Crystal  Symmetry  Method  Result
Ta6Bi6SrBa2O27  Immm  DFT (r2SCAN)  electron mass (along a) 0.32 m_e; electron mass (along b) 0.32 m_e; electron mass (along c) 32 m_e
Mn2Er  P63/mmc  DFT (r2SCAN)  interband ε2 (0.5 eV) 50; interband ε2 (0.75 eV) 40; interband ε2 (1 eV) 34; interband ε2 (1.25 eV) 31; interband ε2 (1.5 eV) 25; interband ε2 (2 eV) 17